Computed values

[DFT (PBEsol)] silylated α-cristobalite SiO2(101) (OSiMe3 coverage 2.4 nm⁻², OH coverage 2.4 nm⁻²), band of the rock of CH3 bonded to Si (mixed with the motion of the slab's own bonds; 4 modes per cell) at the reacting site before the step O-H* + SiMe3(NMe2) → O-SiMe3* + HNMe2, A_cell = 1.6 nm² (remark: not checked against measurements; one of several forms of this termination; less sure, as it couples to atoms that were held; rough, from few k-points): infrared band strength per cell, summed over the two in-plane axes = 300 km/mol
[rev-vdW-DF2] β-Si3N4(0001) with 6.0 NH2/nm² and 6.0 NH/nm², band of the C-O stretch of CO bonded to Ru (the higher in wavenumber of 2 such; one mode per cell) at the reacting site after the step Ru(chd)(CO)3 → Ru(chd)(CO)2* + CO (chd = 1,3-cyclohexadiene), A_cell = 1.5 nm² (remark: not checked against measurements; the product may have lower forms): surface-normal component of the infrared intensity per cell = 1.4 km/mol
[rev-vdW-DF2] OH-terminated α-Al2O3(0001) with 15.3 bridging OH nm⁻², band of the symmetric C-H stretch of CH3 bonded to C (2 modes per cell) at the reacting site after the step Ru(dmbd)(CO)3 → Ru(dmbd)(CO)2* + CO (dmbd = 2,3-dimethylbutadiene), A_cell = 1.4 nm² (remark: not checked against measurements; the product may have lower forms): surface-normal component of the infrared intensity per cell = 28 km/mol
[r2SCAN+rVV10] a-InGaZnO4 surface at a coverage of 6.9 OH/nm², band of the bend of OH bonded to Ga (the lower in wavenumber of 2 such; one mode per cell) at the reacting site before the step O-GaMe2* + H2O → O-GaMe(OH)* + CH4 (earlier: GaMe3 binds at O-H and loses Me as CH4), A_cell = 1.2 nm² (remark: not checked against measurements; one small patch, and a learned potential made the glass): surface-normal component of the infrared intensity per cell = 21 km/mol